{"compound": "amorphous SiO2 with 4.1 OH per nm²", "system": "reaction O-H* + Ru(EtCp)(dmpd) → O-Ru(EtCp)* + Hdmpd (Ru(EtCp)(dmpd) = (2,4-dimethylpentadienyl)(ethylcyclopentadienyl)ruthenium) at a full inhibitor layer of (dimethylamino)trimethylsilane (bound by SiMe3(NMe2) + H* → SiC3H9* + C2H7N; 2.8 per nm²), less one molecule per cell,, 1.45 nm² cell", "method": "HSE06-D3(BJ)//r2SCAN+rVV10", "remark": "not checked against measurements; one patch of a glass that a learned potential made; the slab has a lower form; the top may be a constrained point on the way into the layer", "transition-state level, with the zero of energy at the separated reactants [eV]": 1.15, "transition-state energy difference between the inhibited and uninhibited surfaces (inhibited − uninhibited, each at its best site) [eV]": 1.71}
{"compound": "bare W(110) slab", "system": "reaction HfCp2Me2 → Hf(C5H5)2Me* + Me* (HfCp2Me2 = bis(cyclopentadienyl)dimethylhafnium) at a full inhibitor layer of bis(dimethylamino)dimethylsilane (bound by SiMe2(NMe2)2 → SiC4H12N* + C2H6N*; 1.3 per nm²), A = 1.48 nm² per cell", "method": "r2SCAN+rVV10", "remark": "not checked against measurements; an unconfirmed saddle; the inhibitors move aside, over an unknown barrier", "transition-state level, with the zero of energy at the separated reactants [eV]": 1.51, "activation barrier relative to the adsorbed state [eV]": 2.26, "transition-state energy difference between the inhibited and uninhibited surfaces (inhibited − uninhibited, each at its best site) [eV]": 3.91}
{"compound": "amorphous Si3N4 with 4.3 NH2 and 4.3 NH per 100 Å² of surface", "system": "reaction [C4H11N]* + MoO2Cl2 → [C4H11N]·MoO2Cl2 at a full inhibitor layer of butylamine (bound by BuNH2 → C4H11N*; 1.7 per nm²), A = 1.16 nm² per cell", "method": "r2SCAN+rVV10", "remark": "not checked against measurements; an unconfirmed saddle; its edge-sharing tetrahedra may be unusually reactive; one patch of a glass that a learned potential made; the slab has a lower form", "transition-state level, with the zero of energy at the separated reactants [eV]": -1.08, "activation barrier relative to the adsorbed state [eV]": 0.75}
{"compound": "methylated silica glass (SiCOH) with three Si atoms per methyl group (simulation cell Si30C10O55H30)", "system": "reaction Si-O + HF → Si-F + H-O of one molecule with one Si-O bond, minimum over the sampled bonds of this type", "method": "rev-vdW-DF2 on r2SCAN+rVV10 geometries", "remark": "barely checked against measurements; the glass is a bond-switching model; probably about 0.2 eV too low, to judge by coupled cluster on molecules", "transition-state energy relative to the gas-phase molecule and pristine glass [eV]": 0.57}
{"compound": "amorphous HfO2 with 6.7 OH per nm²", "system": "reaction [C4H10O3P]H* + Hf(NMe2)4 → [C4H10O3P]Hf(NMe2)3* + HNMe2 (Hf(NMe2)4 = tetrakis(dimethylamido)hafnium) at a full inhibitor layer of butylphosphonic acid (bound by BuPO3H2 + OH* → PC4H10O3* + H2O; 3.3 per nm²), 1.19 nm² cell", "method": "ωB97M-V//r2SCAN+rVV10", "remark": "not checked against measurements; from a constrained structure, not a true saddle; one patch of a glass that a learned potential made; the top may be a constrained point on the way into the layer", "transition-state level, with the zero of energy at the separated reactants [eV]": -0.57}
{"compound": "bare Ru(0001) slab", "system": "reaction Ru(acac)2(CO)2 → Ru(acac)2(CO)* + CO* (Ru(acac)2(CO)2 = bis(acetylacetonato)dicarbonylruthenium) at a full inhibitor layer of (dimethylamino)trimethylsilane (bound by SiMe3(NMe2) → SiC5H14N* + ½ H2; 1.9 per nm²), A = 1.57 nm² per cell", "method": "optB88-vdW//r2SCAN+rVV10", "remark": "not checked against measurements; a lower path may exist; the inhibitors move aside, over an unknown barrier; the top may be a constrained point on the way into the layer", "transition-state level, with the zero of energy at the separated reactants [eV]": -0.40, "transition-state energy difference between the inhibited and uninhibited surfaces (inhibited − uninhibited, each at its best site) [eV]": 2.47}
{"compound": "hydroxylated m-ZrO2(-111), bridging OH coverage 4.5 nm⁻²", "system": "reaction MoOCl4 → MoOCl3* + Cl*, A = 1.33 nm² per cell", "method": "rev-vdW-DF2//r2SCAN+rVV10", "remark": "r2SCAN+rVV10 missed its lab check on barriers", "transition-state level, with the zero of energy at the separated reactants [eV]": -1.25}
{"compound": "amorphous Al2O3 surface bearing 7.2 OH groups per nm²", "system": "reaction Mo(CO)6 → Mo(CO)5* + CO at a full inhibitor layer of HCOOH (bound by HCOOH + OH* → CHO2* + H2O; 4.5 per nm²), A = 1.11 nm² per cell", "method": "ωB97M-V//r2SCAN+rVV10", "remark": "not checked against measurements; from a constrained structure, not a true saddle; one patch of a glass that a learned potential made; the slab has a lower form", "transition-state level, with the zero of energy at the separated reactants [eV]": 1.63, "activation barrier relative to the adsorbed state [eV]": 2.27}
{"compound": "bare TiN(100)", "system": "reaction MoO2Cl2 → MoO2Cl* + Cl* at a full inhibitor layer of HCOOH (bound by HCOOH → CHO2* + ½ H2; 5.6 per nm²), 1.78 nm² cell", "method": "optB88-vdW//r2SCAN+rVV10", "remark": "not checked against measurements; from a constrained structure, not a true saddle; the inhibitors move aside, over an unknown barrier", "transition-state level, with the zero of energy at the separated reactants [eV]": 1.21, "activation barrier relative to the adsorbed state [eV]": 1.84, "transition-state energy difference between the inhibited and uninhibited surfaces (inhibited − uninhibited, each at its best site) [eV]": 4.70}
{"compound": "B/P co-doped amorphous silica (3 B and 2 P per 14 Si, Si28B6P4O75 supercell)", "system": "reaction P=O + H2O → P(OH)-OH of one molecule with one P=O bond, at one 1.46 Å bond picked for a low product, with the attacked P bonded to 4 O, and the double bond's O to 1 P", "method": "PBE0-D3(BJ) on r2SCAN+rVV10 geometries", "remark": "barely checked against measurements; the glass is a bond-switching model; probably about 0.2 eV too low, to judge by coupled cluster on molecules", "transition-state energy relative to the gas-phase molecule and pristine glass [eV]": 1.52}
{"compound": "bare Mo(110) slab", "system": "reaction [C5H14NSi]* + Mo(NMe2)4 → NMe2* + [C5H14NSi]Mo(NMe2)3* (Mo(NMe2)4 = tetrakis(dimethylamido)molybdenum) at a full inhibitor layer of (dimethylamino)trimethylsilane (bound by SiMe3(NMe2) → SiC5H14N* + ½ H2; 2.0 per nm²), A = 1.54 nm² per cell", "method": "r2SCAN+rVV10", "remark": "not checked against measurements; an unconfirmed saddle", "transition-state level, with the zero of energy at the separated reactants [eV]": 1.18, "activation barrier relative to the adsorbed state [eV]": 1.81}
{"compound": "clean Si(001)-2×1 with a single Sb atom at the nearest non-bonded equivalent surface site", "system": "reaction PH3(g) → PH2* + H* (dissociative adsorption) at the two atoms of one dimer (bare Si and bare Si), A = 2.36 nm² per surface cell", "method": "RPBE//r2SCAN+rVV10", "remark": "r2SCAN+rVV10 missed its lab check on barriers", "ΔE‡ measured from the infinitely separated reactants [eV]": -0.02, "E_a,rev [eV]": 1.78}